{"compound": "tetragonal CaPt₂Zn₄(1 0 0) surface", "space_group": "No. 136", "method": "r²SCAN", "vacuum work function [eV]": 3.31}
{"compound": "tetragonal HfNbSi(0 0 1) surface", "space_group": "No. 129", "method": "r²SCAN", "vacuum work function [eV]": 3.04}
{"compound": "orthorhombic SrAu₁₀Zn₂(1 3 3) surface", "space_group": "No. 69", "method": "r²SCAN", "vacuum work function [eV]": 4.51}
{"compound": "orthorhombic Ho₂NiSi₃(0 1 2) surface", "space_group": "No. 69", "system": "NM calculation", "method": "r²SCAN", "vacuum work function [eV]": 3.94}
{"compound": "tetragonal tungsten bronze Ba₃Ta₅O₁₅(1 0 1) surface", "method": "r²SCAN", "vacuum work function [eV]": 2.39}
{"compound": "rhombohedral Pr₂Rh₃Ge(011̄5) surface", "space_group": "No. 166", "method": "r²SCAN", "vacuum work function [eV]": 3.19}
{"compound": "tetragonal In₂SbTe(2 1 0) surface", "space_group": "No. 123", "method": "r2SCAN+rVV10", "vacuum work function [eV]": 4.44}
{"compound": "tetragonal La₅RuTe₄(0 0 1) surface", "space_group": "No. 87", "method": "r²SCAN", "vacuum work function [eV]": 3.15}